{"formula": "VFeZn", "sg": "I4mm, no. 107", "xc": "r²SCAN", "unscreened intraband plasma energy [eV]": 3.36, "minimum unscreened ħω_p over polarizations [eV]": 2.57, "ħω of the lowest plasmon [eV]": 14.77, "absorptance averaged over the solar spectrum in the opaque limit [%]": 45, "T_vis of a 10 nm film [%]": 18, "spectral width of the indefinite-permittivity range [eV]": 0.04}
{"formula": "La₃Se₂S", "sg": "Immm, no. 71", "xc": "r2SCAN+rVV10", "unscreened intraband plasma energy [eV]": 5.10, "minimum unscreened ħω_p over polarizations [eV]": 4.49, "ħω of the lowest plasmon [eV]": 11.60, "localised surface plasmon Q factor (−ε1/ε2) for 633 nm light": 0.88, "absorptance averaged over the solar spectrum in the opaque limit [%]": 41, "T_vis of a 10 nm film [%]": 73}